LAK run on C4 Mo3 W1 (#25), neutral Va(Mo) center (site 1 of 2), relative to the pure elements, supercell of 32 atoms (remark: doubtful: it includes the strain energy of another functional's geometry) finished: formation energy = 5.79 eV